Computed values

GGA-PBEsol gives ordered Ba$_{0.2}$Ca$_{0.8}$Te$_{0.6}$Se$_{0.4}$ [Cm, monoclinic] ((010) biaxial strain, ε$_∥$ = +2.4%, ε$_⊥$ = 0) a hole mass (harmonic mean over directions) of 0.365 m_e, an energy relative to the unstrained cell of 10.21 meV/atom and a mean in-plane stress, positive in tension of 2.101 GPa.